{"compound": "BaPbHfZrO6", "space_group": "Pmmm", "system": "uniaxial strain ε = +2% along [010]", "method": "r2SCAN", "remark": "doubtful", "electron effective mass [m_e]": 0.71}
{"compound": "Si3P4", "space_group": "P63", "method": "r2SCAN+D3(BJ)", "electron effective mass [m_e]": 0.49}
{"compound": "Al4TeSeS2", "space_group": "P3m1", "method": "PBE+D3(BJ)", "electron effective mass [m_e]": 0.72}
{"compound": "MgO", "space_group": "P42/mnm", "method": "PBE", "electron effective mass [m_e]": 0.36}
{"compound": "PbSnSSe", "space_group": "Amm2", "system": "-3% uniaxial strain along [100]", "method": "GLLB-SC", "electron effective mass [m_e]": 0.22}
{"compound": "CsYO2", "space_group": "P4mm", "method": "LDA", "electron effective mass [m_e]": 0.81}
{"compound": "alpha-quartz SiO2", "system": "uniaxial strain ε = -1% along [11-20]", "method": "PBE", "electron effective mass [m_e]": 0.56, "measured": "SiO2 (amorphous): electron mass = 0.5 m_e (film, tunnelling effective mass, thermally grown thin oxide, Fowler-Nordheim tunnelling)"}
{"compound": "PbSiO3", "space_group": "R32", "method": "PBE", "electron effective mass [m_e]": 0.35}
{"compound": "Tl3AsSe3", "space_group": "R3m", "system": "+1% biaxial strain parallel to (10-10)", "method": "WC", "electron effective mass [m_e]": 0.29}
{"compound": "BeZn3S4", "space_group": "P3m1", "system": "-2% biaxial strain parallel to (11-20)", "method": "PBEsol", "electron effective mass [m_e]": 0.21}
{"compound": "ScSb3Se3Te3", "space_group": "Cm", "method": "PBE+D3(BJ)", "remark": "doubtful", "electron effective mass [m_e]": 0.24}
{"compound": "InGaAl2N4", "space_group": "Pm", "method": "PBEsol", "electron effective mass [m_e]": 0.20}
{"compound": "GeO2", "space_group": "C2/c", "system": "+1% biaxial strain in the (001) plane", "method": "PBEsol+D3(BJ)", "electron effective mass [m_e]": 0.56}
{"compound": "CdHgZn2S4", "space_group": "Cm", "system": "-3% biaxial strain in the (100) plane, other dimensions held", "method": "PBE", "electron effective mass [m_e]": 0.13}
{"compound": "InAlSe3", "space_group": "Cm", "method": "PBEsol", "electron effective mass [m_e]": 0.14}
{"compound": "Ga2TiO5", "space_group": "C2/c", "system": "uniaxial strain ε = +1.6% along [010]", "method": "optB88-vdW", "electron effective mass [m_e]": 1.18}
{"compound": "In3Ga2AlP6", "space_group": "Cm", "system": "+2% strain along the [100] axis, no transverse cell relaxation", "method": "r2SCAN", "electron effective mass [m_e]": 0.12}
{"compound": "Al2GeSiO7", "space_group": "Cm", "method": "PBE", "electron effective mass [m_e]": 0.46}
{"compound": "AlB3N4", "space_group": "Imm2", "system": "pressurized to 6 GPa", "method": "GFN1-xTB (tight binding)", "remark": "doubtful: the gap is so narrow that the bands may be inverted", "electron effective mass [m_e]": 0.56}
{"compound": "geikielite (MgTiO3)", "system": "pressurized to 2.5 GPa", "method": "r2SCAN", "remark": "doubtful", "electron effective mass [m_e]": 4.01}
{"compound": "CaCo2O4", "space_group": "Pmmn", "method": "PBE", "remark": "doubtful", "electron effective mass [m_e]": 1.17}
{"compound": "Pb4SnS5", "space_group": "Immm", "method": "mBJ", "remark": "doubtful", "electron effective mass [m_e]": 0.21}
{"compound": "Lu2GaAlO6", "space_group": "R3", "method": "r2SCAN", "electron effective mass [m_e]": 0.40}
{"compound": "ordered SnS0.25Se1.75", "space_group": "C2", "method": "LDA", "remark": "doubtful: it relaxed to a cell whose proportions differ from the given one's by over 8%", "electron effective mass [m_e]": 0.14}